DFT results

## Ag2TeS3 (Cc), (010) surface, 17.0 Å film
vdW-DF2 results
ionization potential (IP): 5.51 eV

## Cs2U2HfTiTe10 (P2/m)
PET-OMat-S (machine-learned potential) results
mean atomic volume: 36.0 Å^3/atom

## Zr3Ta3Si2Ge (P-62m)
r2SCAN results
mean atomic volume: 18.1 Å^3/atom

## InSiTe3 (P-31m), two-dimensional (2D) nanosheet, 1 layer
HSE06+D3 results
ionization potential (IP): 5.69 eV

## Sc2Te3 (P-1)
HSE06 results
theoretical largest spacing between adjacent energy levels near the Fermi level: 0.857 eV
theoretical highest occupied to lowest unoccupied eigenvalue gap: 0.857 eV

## SrCa2As2P (Amm2)
MACE-MPA-0 (machine-learned potential) results
mean atomic volume: 27.1 Å^3/atom

## TaMoN (P4/nmm), Ag substituting for Mo, 25% Ag
r2SCAN results
mean density of states in a window of roughly ±0.4 eV centred on EF: 0.412 states/eV per atom

## Si6C5Ge (Pm), point defect B_C (site 3 of 5), 1 in 10
r2SCAN results
unit cell dimension a: 5.672 Å
cell parameter along the b axis: 3.150 Å
c: 8.009 Å
⟨dNN⟩ (dopant site, 4-fold coordination): 1.948 Å
relative change in volume per atom: 1.601 %

## ordered WSe0.75Te1.25 (P3m1), point defect I_Te (site 3 of 5), 1 in 15
rVV10 results
energy of substitution: 0.90 eV

## YAgS2 (100) surface (P2/m), 19.4 Å film
HSE06 results
average distance from each atom to its closest neighbor: 2.567 Å
vertical distance between the film's topmost and bottommost nuclei: 18.15 Å
min. internuclear distance: 2.487 Å

## Sr2HfTe4 (100) surface (Pbam), 8.2 Å film
MVS results
theoretical bandgap energy: 1.63 eV

## C15 NbCr2, point defect Pt_Nb, 1 in 8
SG4 results
mean density of states in a window of roughly ±0.4 eV centred on EF: 1.072 states/eV per atom